HfTiVSe6 in Cm, +1.5% uniaxial strain along [010]
functional: PBEsol+DMFT
largest lasting moment of a d shell in the paramagnet: 1.244 μB
largest instantaneous moment of a d shell: 2.067 μB
mass enhancement of the quasiparticles: 1.899